DFT results

clean (001) surface of germanium with 2×1 periodicity, reaction NH3(g) → NH2* + H* (dissociative adsorption; NH2 goes to the Ge atom and H to the Sn atom) at the two atoms of one dimer (bare Ge and bare Sn), 2.56 nm² surface cell; r²SCAN+rVV10; N-Ge distance at the transition state (a bond that the reaction forms): 1.95 Å; H-Sn distance at the transition state (a bond that the reaction forms): 1.89 Å; N-H distance at the transition state (a bond that the reaction breaks): 1.67 Å; lower bound on the transition state's imaginary frequency: 1078 cm-1